{"compound": "bulk BAs (F-43m) in which 1.56% of the arsenic sites are occupied by tellurium (impurity density 5.7×10²⁰ cm⁻³)", "system": "periodic array of neutral dopants, at the undoped r2SCAN lattice, no spin-orbit coupling", "method": "LAK on r2SCAN geometries", "remark": "not checked against measurements", "EF relative to the CB edge (undoped host, equal number of excess electrons, jellium countercharge) [eV]": 0.192}
{"compound": "Zn2SnO4 (P4122), with 3.12% of O replaced by Cl (1.5 × 10^21 cm^-3)", "system": "periodic array of neutral dopants, site beside 3 Zn and 1 Sn, at the undoped r2SCAN lattice, site symmetry 1, no spin-orbit coupling", "method": "TASK on r2SCAN geometries", "remark": "not checked against measurements", "εF − εc for rigid undoped-host bands at matched electron concentration [eV]": 1.286, "DOS(EF) of the pristine host under equivalent rigid-band electron doping [per eV per cm³]": 2.3e+21}
{"compound": "BAs (space group F-43m) doped with C to 1.1×10²¹ cm⁻³ (3.12% substitution of B)", "system": "periodic array of neutral dopants, at the undoped r2SCAN lattice, no spin-orbit coupling", "method": "r2SCAN meta-GGA", "remark": "not checked against measurements", "εF − εc for rigid undoped-host bands at matched electron concentration [eV]": 0.301, "DOS(EF) of the pristine host under equivalent rigid-band electron doping [per eV per cm³]": 6.7e+21}
{"compound": "MgZnO2, Pmc2₁ phase, with 6.25% of Mg replaced by Ce (1.3 × 10^21 cm^-3)", "system": "ordered alloy, periodic array of neutral dopants, at the undoped r2SCAN lattice, no spin-orbit coupling", "method": "TASK on r2SCAN geometries", "remark": "not checked against measurements", "εF − εc for rigid undoped-host bands at matched electron concentration [eV]": 1.021, "DOS(EF) of the pristine host under equivalent rigid-band electron doping [per eV per cm³]": 2.3e+21}
{"compound": "Hf_Ga-doped α-Ga2O3 (R-3c) at 6.25% Ga-site occupancy (2.6×10^21 cm^-3)", "system": "periodic array of neutral dopants, at the undoped r2SCAN lattice, no spin-orbit coupling", "method": "LAK on r2SCAN geometries", "remark": "not checked against measurements", "EF relative to the CB edge (undoped host, equal number of excess electrons, jellium countercharge) [eV]": 1.792}
{"compound": "heavily Si-doped InN (P6₃mc) at a doping level of 4.5×10²⁰ cm⁻³ (1.39% of In replaced)", "system": "periodic array of neutral dopants, at the undoped r2SCAN lattice, no spin-orbit coupling", "method": "LAK on r2SCAN geometries", "remark": "not checked against measurements", "Fermi energy measured from the bottom of the conduction band [eV]": 1.168}
{"compound": "R3m InGaZnO4 with W substituted for 4% of the Ga atoms (4.9×10²⁰ cm⁻³)", "system": "crystal with Ga and Zn in separate layers, periodic array of neutral dopants, at the undoped r2SCAN lattice, site symmetry 3m, no spin-orbit coupling", "method": "r2SCAN meta-GGA", "remark": "not checked against measurements; another form is close in energy, and other methods may prefer it", "εF − εc for rigid undoped-host bands at matched electron concentration [eV]": 0.788, "DOS(EF) of the pristine host under equivalent rigid-band electron doping [per eV per cm³]": 1.1e+21}
{"compound": "1.4×10²¹ cm⁻³ S-doped GaAlAs2 (P-4m2 host, As-site dopant fraction 6.25%)", "system": "ordered alloy, periodic array of neutral dopants, at the undoped r2SCAN lattice, no spin-orbit coupling", "method": "HSE06 on r2SCAN geometries", "remark": "not checked against measurements; the sampled k-points may miss some valleys", "EF relative to the CB edge (undoped host, equal number of excess electrons, jellium countercharge) [eV]": 0.505}
{"compound": "bulk InSb (F-43m) in which 1.56% of the antimony sites are occupied by tellurium (impurity density 2.3×10²⁰ cm⁻³)", "system": "periodic array of neutral dopants, at the undoped r2SCAN+rVV10 lattice, no spin-orbit coupling", "method": "r2SCAN meta-GGA", "remark": "not checked against measurements; the sampled k-points may miss some valleys", "Fermi energy measured from the bottom of the conduction band [eV]": 0.845}
{"compound": "bulk AlAs (F-43m) in which 3.12% of the arsenic sites are occupied by sulfur (impurity density 6.8×10²⁰ cm⁻³)", "system": "periodic array of neutral dopants, at the undoped r2SCAN lattice, no spin-orbit coupling", "method": "r2SCAN meta-GGA", "remark": "not checked against measurements", "εF − εc for rigid undoped-host bands at matched electron concentration [eV]": 0.328, "DOS(EF) of the pristine host under equivalent rigid-band electron doping [per eV per cm³]": 3.6e+21}
{"compound": "heavily Sn-doped InN (P6₃mc) at a doping level of 8.9×10²⁰ cm⁻³ (2.78% of In replaced)", "system": "periodic array of neutral dopants, at the undoped r2SCAN lattice, no spin-orbit coupling", "method": "r2SCAN meta-GGA", "remark": "not checked against measurements", "εF − εc for rigid undoped-host bands at matched electron concentration [eV]": 1.582, "DOS(EF) of the pristine host under equivalent rigid-band electron doping [per eV per cm³]": 1.7e+21}
{"compound": "W-doped cubic SrTiO3 (Pm-3m) with 3.7% of the Ti sites substituted (6.2×10²⁰ cm⁻³)", "system": "periodic array of neutral dopants, at the undoped r2SCAN lattice, no spin-orbit coupling", "method": "TASK on r2SCAN geometries", "remark": "not checked against measurements", "Fermi energy measured from the bottom of the conduction band [eV]": 0.181}
{"compound": "bulk ZnSe (F-43m) in which 3.12% of the selenium sites are occupied by chlorine (impurity density 6.9×10²⁰ cm⁻³)", "system": "periodic array of neutral dopants, at the undoped r2SCAN lattice, no spin-orbit coupling", "method": "TASK on r2SCAN geometries", "remark": "not checked against measurements", "εF − εc for rigid undoped-host bands at matched electron concentration [eV]": 1.035, "DOS(EF) of the pristine host under equivalent rigid-band electron doping [per eV per cm³]": 2.1e+21}
{"compound": "antimony-doped c-SrTiO3 (Pm-3m) (Sb on 12.5% of Ti sites, 2.1×10²¹ Sb atoms per cm³)", "system": "periodic array of neutral dopants, at the undoped r2SCAN lattice, no spin-orbit coupling", "method": "TASK on r2SCAN geometries", "remark": "not checked against measurements; forms that distort the whole host were lower", "EF relative to the CB edge (undoped host, equal number of excess electrons, jellium countercharge) [eV]": 0.210}
{"compound": "Ia-3 In2O3 with 4.8×10²⁰ Cl atoms/cm³ occupying 1.04% of the O positions", "system": "periodic array of neutral dopants, at the undoped r2SCAN lattice, no spin-orbit coupling", "method": "TASK on r2SCAN geometries", "remark": "not checked against measurements", "εF − εc for rigid undoped-host bands at matched electron concentration [eV]": 0.758, "DOS(EF) of the pristine host under equivalent rigid-band electron doping [per eV per cm³]": 1.1e+21}
{"compound": "heavily La-doped ZnO (P6₃mc) at a doping level of 5.9×10²⁰ cm⁻³ (1.39% of Zn replaced)", "system": "periodic array of neutral dopants, at the undoped r2SCAN lattice, no spin-orbit coupling", "method": "TASK on r2SCAN geometries", "remark": "not checked against measurements", "Fermi energy measured from the bottom of the conduction band [eV]": 0.777}
{"compound": "Zn2SnO4 (P4122), with 6.25% of Zn replaced by Ga (1.5 × 10^21 cm^-3)", "system": "periodic array of neutral dopants, site beside 6 O, at the undoped r2SCAN lattice, site symmetry 2, no spin-orbit coupling", "method": "HSE06 on r2SCAN geometries", "remark": "not checked against measurements; another form is close in energy, and other methods may prefer it", "Fermi energy measured from the bottom of the conduction band [eV]": 1.436}
{"compound": "heavily Ge-doped InN (P6₃mc) at a doping level of 4.5×10²⁰ cm⁻³ (1.39% of In replaced)", "system": "periodic array of neutral dopants, at the undoped r2SCAN lattice, no spin-orbit coupling", "method": "r2SCAN meta-GGA", "remark": "not checked against measurements", "EF relative to the CB edge (undoped host, equal number of excess electrons, jellium countercharge) [eV]": 1.255}
{"compound": "InN (P63mc) with C on 1.39% of the In sites (4.5×10²⁰ cm⁻³)", "system": "periodic array of neutral dopants, at the undoped r2SCAN lattice, site symmetry m, no spin-orbit coupling", "method": "TASK on r2SCAN geometries", "remark": "not checked against measurements", "εF − εc for rigid undoped-host bands at matched electron concentration [eV]": 1.173, "DOS(EF) of the pristine host under equivalent rigid-band electron doping [per eV per cm³]": 9.7e+20}
{"compound": "BAs (space group F-43m) doped with Se to 2.3×10²¹ cm⁻³ (6.25% substitution of As)", "system": "periodic array of neutral dopants, at the undoped r2SCAN lattice, no spin-orbit coupling", "method": "r2SCAN meta-GGA", "remark": "not checked against measurements", "EF relative to the CB edge (undoped host, equal number of excess electrons, jellium countercharge) [eV]": 0.442}
{"compound": "Ge_Ga-substituted α-Ga2O3 (R-3c) at an Ge fraction of 1.56% on the Ga site, 6.5×10²⁰ cm⁻³", "system": "periodic array of neutral dopants, at the undoped r2SCAN lattice, no spin-orbit coupling", "method": "LAK on r2SCAN geometries", "remark": "not checked against measurements", "Fermi energy measured from the bottom of the conduction band [eV]": 0.860}
{"compound": "H_O-doped TiO2 anatase (I41/amd) at 3.12% O-site occupancy (1.8×10^21 cm^-3)", "system": "periodic array of neutral dopants, at the undoped r2SCAN lattice, no spin-orbit coupling", "method": "r2SCAN meta-GGA", "remark": "not checked against measurements", "εF − εc for rigid undoped-host bands at matched electron concentration [eV]": 0.449, "DOS(EF) of the pristine host under equivalent rigid-band electron doping [per eV per cm³]": 8.6e+21}